Simulation summary

GGA-PBE gives neutral Va_Ge in a sheet of GeS (germanium(II) sulfide) (32-atom cell) a height between the outermost atoms of 2.911 Å, a mean outward shift of the defect site's first shell of neighbours of 0.135 Å and a largest shift of a host atom of 0.402 Å.